- bare Ni(111), ordered monolayer of the sulfonic acid C12H26O3S (R-SO3H → RSO3* + ½ H2, R = dodecyl), 4.81 molecules per nm², 1 per cell: rev-vdW-DF2 (remark: this kind of calculation missed its lab check; such tilts were far too large) θ_tilt of the chains (vs surface normal) 30 °
- bare Pt(111) surface, ordered monolayer of the phosphonic acid C18H39O3P (R-PO(OH)2 → RPO3H* + ½ H2, R = octadecyl), molecules packed at 3.75 per nm², 1 to a cell: rev-vdW-DF2 (remark: this kind of calculation missed its lab check; such tilts were far too large) θ_tilt of the chains (vs surface normal) 50 °
- bare tetragonal SrTiO3(001), TiO2-ended, ordered monolayer of the carboxylic acid C5H10O2 (R-COOH → RCOO* + H*, R = butyl, H* on a surface anion), molecules packed at 3.3 per nm², 1 to a cell: rev-vdW-DF2 (remark: this kind of calculation missed its lab check; such tilts were far too large) θ_tilt of the chains (vs surface normal) 78 °
- bare Re(0001) surface, ordered monolayer of the phosphonic acid C4H11O3P (R-PO(OH)2 → RPO3H* + ½ H2, R = butyl), molecules packed at 3.81 per nm², 1 to a cell: rev-vdW-DF2 (remark: this kind of calculation missed its lab check; such tilts were far too large) θ_tilt of the chains (vs surface normal) 53 °
- clean β-Mo₂N-structure W₂N(001), tetragonal phase, ordered monolayer of the thiol C4H10S (R-SH → RS* + ½ H2, R = butyl), molecules packed at 5.46 per nm², 1 to a cell: rev-vdW-DF2 (remark: this kind of calculation missed its lab check; such tilts were far too large) θ_tilt of the chains (vs surface normal) 26 °
- bare (001)-oriented monoclinic ZrO₂ surface, ordered monolayer of the carboxylic acid C9H18O2 (R-COOH → RCOO* + H*, R = octyl, H* on a surface anion), molecules packed at 3.73 per nm², 1 to a cell: rev-vdW-DF2 (remark: this kind of calculation missed its lab check; such tilts were far too large; includes a rearrangement of the surface) θ_tilt of the chains (vs surface normal) 50 °
- bare (001)-oriented monoclinic HfO₂ surface, ordered monolayer of the carboxylic acid C13H23F3O2 (R-COOH → RCOO* + H*, R = 12,12,12-trifluorododecyl, H* on a surface anion), molecules packed at 3.79 per nm², 1 to a cell: rev-vdW-DF2 (remark: this kind of calculation missed its lab check; such tilts were far too large; includes a rearrangement of the surface) θ_tilt of the chains (vs surface normal) 48 °
- bare Al(111) surface, ordered monolayer of the thiol C18H38S (R-SH → RS* + ½ H2, R = octadecyl), molecules packed at 3.63 per nm², 1 to a cell: rev-vdW-DF2 (remark: this kind of calculation missed its lab check; such tilts were far too large) θ_tilt of the chains (vs surface normal) 49 °
- bare Ta(110), ordered monolayer of the alkyne C12H5F17 (R-C≡CH → RCC* + ½ H2, R = 1H,1H,2H,2H-perfluorodecyl), 3.26 molecules per nm², 1 per cell: rev-vdW-DF2 (remark: this kind of calculation missed its lab check; such tilts were far too large) θ_tilt of the chains (vs surface normal) 32 °
- bare Co(0001) surface, ordered monolayer of the carboxylic acid C11H5F17O2 (R-COOH → RCOO* + ½ H2, R = 1H,1H,2H,2H-perfluorodecyl), molecules packed at 2.72 per nm², 1 to a cell: rev-vdW-DF2 (remark: this kind of calculation missed its lab check; such tilts were far too large) θ_tilt of the chains (vs surface normal) 46 °
- unfunctionalized Cu₂O(111), ordered monolayer of the carboxylic acid C12H25NO2 (R-COOH → RCOO* + H*, R = 11-aminoundecyl, H* on a surface anion), molecules packed at 3.23 per nm², 1 to a cell: rev-vdW-DF2 (remark: this kind of calculation missed its lab check; such tilts were far too large; a non-stoichiometric surface may be more stable; protons moved, so the layer isn't quite the equation's product; includes a rearrangement of the surface) θ_tilt of the chains (vs surface normal) 52 °
- clean rutile TiO₂(110), ordered monolayer of the thiol C11H25NS (R-SH → RS* + H*, R = 11-aminoundecyl, H* on a surface anion), molecules packed at 2.61 per nm², 1 to a cell: rev-vdW-DF2 (remark: this kind of calculation missed its lab check; sensitive to the slab's thickness; such tilts were far too large) θ_tilt of the chains (vs surface normal) 64 °
- bare NiAl(110), ordered monolayer of the alkyne C14H26 (R-C≡CH → RCC* + ½ H2, R = dodecyl), 4.33 molecules per nm², 1 per cell: rev-vdW-DF2 (remark: this kind of calculation missed its lab check; such tilts were far too large) θ_tilt of the chains (vs surface normal) 37 °
- bare Ag(111) surface, ordered monolayer of the carboxylic acid C8H8O2 (R-COOH → RCOO* + ½ H2, R = benzyl), molecules packed at 3.47 per nm², 1 to a cell: rev-vdW-DF2 (remark: this kind of calculation missed its lab check; such tilts were far too large) θ_tilt of the chains (vs surface normal) 68 °